SiSn [P-3m1], -1% uniaxial strain along [11-20] / SG4 (remark: doubtful: the gap is so narrow that the bands may be crossed or inverted) / calculated bandgap energy: 0.1 eV
tetragonal scheelite bismuth orthovanadate, -2% strain applied along the [001] axis / HSE06 / calculated bandgap energy: 3.4 eV
Gd2B3C2 [Cmmm], +1.5% strain applied along the [001] axis / CHGNet 0.3.0 (machine-learned potential) / volume: 12 Å³ per atom
Pt5Yb [Cm], ε_biax = -1% in the (001) plane / SevenNet-l3i5 (machine-learned potential) / strain energy: 2.659 meV per atom / mean in-plane stress σ_∥ (positive = tensile): -2.275 GPa
Cu2PbSr3O6 [P-1], ordering with P-1 symmetry, 39% of pairs unlike / HSE06 (remark: doubtful: this method may have relaxed the cell to another structure than the given one) / volume: 15 Å³ per atom
MnLa2CdO6 [R3], ordering with R3 symmetry, 71% of pairs unlike / HSE06 / ρ: 6.619 g/cc / average distance from each atom to its closest neighbor: 2.038 Å
ordered Cs0.5Rb0.5H [P4/mmm], ε_biax = -1.2% in the (110) plane / PBEsol / volume: 24 Å³ per atom
Fe2Sr3O4Br2 [I4/mmm] / HSEsol (remark: doubtful: the run may have ended in a false, metastable or unconverged electronic or spin state) / DOS near E_F (about ±0.4 eV): 0.076 states/eV per atom / spin polarisation in the vicinity of the Fermi level: -99.94 %
C6H28N6S6Ge2 [P-1], on the lattice of C6H28N6S6Sn2 / DD-r2SCANH / calculated lowest direct band-gap energy E_dir: 5.088 eV
Pb2Rh3Ba [P6/mmm], cell parameters taken from BaRh3Sn2 / HSE06 / DOS near E_F (about ±0.2 eV): 0.244 states/eV per atom
BeZn2Se2Te [P3m1], +2.25% biaxial strain in the (10-10) plane / HSE06 / calculated lowest direct band-gap energy E_dir: 1.351 eV / hole effective mass m_h* harmonically averaged over directions: 0.331 mₑ / strain energy: 8.234 meV per atom / mean in-plane stress σ_∥ (positive = tensile): 2.570 GPa
Ga3InAs3Sb [P3m1] / r2SCAN / B_0: 61 GPa
BiSb3SeTe5, sheet, +4% uniaxial strain in its plane, at right angles to a shortest lattice vector, other dimensions held / PBEsol (remark: doubtful) / conduction band minimum below the vacuum level: 4.6 eV
Al4Pt2Ti [R-3m] / SevenNet-l3i5 (machine-learned potential) / c44: 41.14 GPa / Poisson's ratio (Hill): 0.366 / polycrystalline longitudinal sound velocity: 4.918 km/s / transverse wave speed c_T in a polycrystalline solid: 2.259 km/s / elastic Debye temperature θ_D: 301.4 K
BiSr4Br5 [C2/m] / PET-MAD-S 1.6 (machine-learned potential) / VRH shear modulus G: 9.30 GPa / Young's modulus (Voigt–Reuss–Hill average): 23.12 GPa / Poisson's ratio (Hill): 0.243 / polycrystalline longitudinal sound velocity: 2.572 km/s / transverse wave speed c_T in a polycrystalline solid: 1.499 km/s / elastic Debye temperature θ_D: 146.7 K
ordered Nb3Al0.5Ga0.5 [Amm2] / BEEF-vdW / DOS near E_F (about ±0.2 eV): 0.606 states/eV per atom
V3WP4 [Pm] / r2SCAN / ρ: 7.001 g/cc / average distance from each atom to its closest neighbor: 2.357 Å / lattice parameter a: 5.544 Å / b-axis length: 3.210 Å / lattice parameter c: 6.138 Å / lattice angle β of the conventional cell: 90.06 deg
BiPd4InSb2 [P1] / PET-OMat-S (machine-learned potential) / volume: 21 Å³ per atom
Pt2NbTaSe6Te2 [P3m1] / HSE06 / DOS near E_F (about ±0.4 eV): 0.283 states/eV per atom
GaKSiS4 [I-4] / BEEF-vdW / heat of formation: -0.9 eV atom⁻¹
AlScY2O6 [C2/m] / PBEsol (remark: without LO-TO splitting) / maximum zone-center phonon frequency (no LO-TO splitting): 724 1/cm
PbCa2O3 [P-3m1] / PBEsol / calculated bandgap energy: 2.0 eV
Ga6Al2Sc [P6/mmm] / LAK / 589 nm reflectivity: 82.45 % / n(589 nm): 2.356 / extinction coefficient at 589 nm: 6.515 / n(193 nm): 0.274 / extinction coefficient at 193 nm: 2.368
Ni5Co4 [I4/mmm] / EAM (force field) / c44: 114.1 GPa / Poisson's ratio (Hill): 0.316 / polycrystalline longitudinal sound velocity: 5.619 km/s / transverse wave speed c_T in a polycrystalline solid: 2.913 km/s / elastic Debye temperature θ_D: 436.3 K